Calculated properties

additional O atom in a-Ru50Zr50, averaged over structural models, ZPE neglected / r2SCAN meta-GGA (remark: not checked against measurements; for H in metallic glasses such barriers are mostly above the measured ones; a learned potential made the glass) / permeation activation energy EP per atom relative to O2 gas in its triplet state: -2.92 eV
additional N atom in a-Mo2C, one simulation cell, highest-energy saddle on the lowest-barrier system-spanning path, near neighbours Mo 1.92, 1.99, 2.08, 2.15 Å, without ZPE / PBEsol on rescaled r2SCAN geometries (remark: not checked against measurements; a cell of the glass isn't fully settled; the settled glass's own saddles weren't calculated, which makes the barrier unsure; for H in metallic glasses such barriers are mostly above the measured ones; a learned potential made the glass) / activation energy for permeation per atom relative to N2 gas: 1.00 eV / activation energy of the diffusion coefficient: 2.67 eV
additional O atom in a-W64B20N16, in one simulation cell, at the highest saddle point of the most favorable long-range diffusion path, 1.97, 2.03 and 2.18 Å from neighboring W atoms, excluding zero-point energy / RPBE on rescaled r2SCAN geometries (remark: not checked against measurements; an unconverged hop may be higher; for H in metallic glasses such barriers are mostly above the measured ones; a learned potential made the glass) / permeation activation energy EP per atom relative to O2 gas in its triplet state: -0.14 eV
additional O atom in a-Ti47N33O20, in one simulation cell, at the highest saddle point of the most favorable long-range diffusion path, 2.02, 2.02 and 2.28 Å from neighboring Ti atoms, excluding zero-point energy / RPBE on rescaled r2SCAN geometries (remark: not checked against measurements; a cell of the glass isn't fully settled; the settled glass's own saddles weren't calculated, which makes the barrier unsure; one hop may have a higher saddle; exchange with the host's own atoms wasn't searched, and may be easier; for H in metallic glasses such barriers are mostly above the measured ones; a learned potential made the glass) / permeation activation energy EP per atom relative to O2 gas in its triplet state: -1.65 eV